DFT results

Q: What does RPBE ΔSCF on r2SCAN+rVV10 geometries give for a surface Ru atom (bonded to H and 9 Ru, and to Si of the adsorbate; 0.1 Å above the adsorbate-free surface's top heavy atom) beside reacted SiHCl3 (split into Cl2Si (on Ru), H (on Ru) and Cl (on Ru)) on clean (0001) surface of ruthenium (adsorbate coverage of 0.99 per nm²) (remark: its lab check passed, but had no case like this; other products may be lower)?
A: The core-level Ru 3d5/2 binding energy (from the Fermi level, calibrated to one measured line) is 279.66 eV and the core-level Ru 3d5/2 binding-energy shift (relative to the substrate's own line) is -0.34 eV.